First-principles data

OFR2 gives Pt4Mg3In5 (P-43m) a D(E) averaged from about 0.4 eV below to about 0.4 eV above E_F of 0.444 states/eV per atom. Experiment gives Ni3Fe (Pm-3m) an ordered moment of 2.97 μB (Cu3Au type, for Fe, ordered, neutron diffraction). TM gives awaruite (Ni3Fe) a D(E) averaged from about 0.4 eV below to about 0.4 eV above E_F of 0.776 states/eV per atom, an electron spin polarization in an energy window around E_F of -62.40 % and a largest single-site spin moment (m_max) of 2.944 μ_B. PBEsol gives Ag3Tl3Te5Se (Cm) a D(E) averaged from about 0.4 eV below to about 0.4 eV above E_F of 0.601 states/eV per atom, a Hill-averaged shear modulus G_H of 18.08 GPa, a modulus of elasticity (Hill average) of 48.68 GPa, a highest Γ-point phonon frequency of the simulation cell of 136.4 cm⁻¹, an energy relative to the composition-weighted average of AgTlSe2 and AgTlTe2 in their R-3m forms of 2.688 meV per atom and a Hill-averaged Poisson ratio of 0.346. r2SCAN gives SrZnCdGeSi (C2) a D(E) averaged from about 0.4 eV below to about 0.4 eV above E_F of 0.211 states/eV per atom and a highest Γ-point phonon frequency of the simulation cell of 342.3 cm⁻¹. rVV10 gives ZrTaAg (P4/nmm) a D(E) averaged from about 0.4 eV below to about 0.4 eV above E_F of 0.860 states/eV per atom. HSE06 gives CaRh2Sn2 (Fmmm) a D(E) averaged from about 0.4 eV below to about 0.4 eV above E_F of 0.307 states/eV per atom and a highest Γ-point phonon frequency of the simulation cell of 236.9 cm⁻¹. r2SCAN predicts that Ni6InSn5 (R32) has a D(E) averaged from about 0.4 eV below to about 0.4 eV above E_F of 0.495 states/eV per atom and a highest Γ-point phonon frequency of the simulation cell of 252.8 cm⁻¹. PBEsol gives Ru3Pt (Pm-3m) a D(E) averaged from about 0.4 eV below to about 0.4 eV above E_F of 1.024 states/eV per atom, a Hill-averaged shear modulus G_H of 210.4 GPa, a modulus of elasticity (Hill average) of 522.3 GPa, a highest Γ-point phonon frequency of the simulation cell of 194.1 cm⁻¹, a mixing enthalpy (reference states: Pt and Ru, both in space group Fm-3m) of -32.39 meV per atom and a Hill-averaged Poisson ratio of 0.241.